Calculated properties

Within r2SCAN+D3(BJ)-ATM, Na3LiCa4Tl4Sn4 (P-43m) is found to have a V/N of 26.6 Å3/atom.
A Si dopant on a S site (Si$_\text{S}$) (4-fold site) in Bi$_2$OS$_2$ (Cmme, No. 67) (1 out of 12) was studied in r2SCAN+D3(BJ), where its lattice constant a equals 5.592 Å, its lattice constant b equals 5.578 Å, its c-axis length equals 13.91 Å, its mean dopant–neighbour distance over the 4 closest atoms equals 2.830 Å and its relative change in volume per atom equals 0.200 %.
Within GGA-PBEsol, the KIO$_2$F$_2$(1 0 0) surface (Pca2$_1$, No. 29) (slab thickness = 12.4 Å) is found to have a CBM depth below vacuum of 2.37 eV.
Within rSCAN, Sr2AlInBi4 (Pmma) is found to have a calculated E$_{gap}$ of 0.00 eV.
Fe$_2$Si$_7$GeAs$_3$P$_5$ (P1, No. 1) was studied in r2SCAN+rVV10, where its median optical excitation energy equals 3.948 eV.
Within GGA-PBEsol, a Pt dopant on an Ir site (Pt$_\text{Ir}$) in Fe$_3$Ir (P4/mmm, No. 123) (1 out of 8) is found to have a substitution energy of -0.08 eV.
Within HSE, CdNiF$_4$ (Cmmm, No. 65) is found to have a calculated E$_{gap}$ of 4.82 eV.
Rb2AsOF5 (I4mm) was studied in N12 (remark: doubtful: it includes the strain energy of another functional's geometry), where its enthalpy of formation equals -2.40 eV atom⁻¹.
the Mg$_3$Se$_2$Te(0 1 0) surface (Cc, No. 9) (slab thickness = 19.4 Å) was studied in r2SCAN+rVV10, where its IP equals 6.33 eV.
Ta$_2$S$_3$ (P2$_1$/m, No. 11) was studied in r2SCAN+SOC, where its D(E) averaged from about 0.2 eV below to about 0.2 eV above E$_F$ equals 0.421 states/eV per atom.
Within DFT-LDA, the CaAs$_2$(0 1 0) surface (Pnma, No. 62) (slab thickness = 3.8 Å) is found to have a calculated smallest valence-to-conduction band gap at the same k-point of 0.607 eV.
Within GGA-PBEsol, Hf$_5$Fe$_4$Pd (P4/mmm, No. 123) is found to have a lattice constant a of 3.078 Å, a c-axis length of 16.28 Å, a mass density of 13.16 g/cm^3, an average nearest-neighbour interatomic distance of 2.699 Å and a minimum distance between any two atoms of 2.678 Å.
Within r²SCAN, the (001) surface of ZrTiN (C2/m) (19.7 Å film) is found to have a surface energy γ of 1.84 J/m².
the delafossite CuAlO$_2$(11$\bar{2}$0) surface (R$\bar{3}$m, No. 166) (slab thickness = 5.7 Å) was studied in HSE, where its surface energy γ equals 1.23 J/m².
Within DFT-LDA, the Ti$_3$Al$_7$(1 1 0) surface (C2/m, No. 12) (slab thickness = 7.5 Å) is found to have a work function φ of 4.13 eV.
Ca2Rh2SiGeN2 (P21/m) was studied in vdW-DF2 (remark: doubtful: it includes the strain energy of another functional's geometry), where its enthalpy of formation equals -0.86 eV atom⁻¹.